DFT results

Compound	Space group	Functional	Remark	Enthalpy of mixing ΔH_mix from the P-31m end members HfTi2Se6 and HfZr2Se6 [meV atom⁻¹]
trigonal HfZrTiSe6	P312, trigonal	r2SCAN	doubtful: it includes the strain energy of another functional's geometry	7.547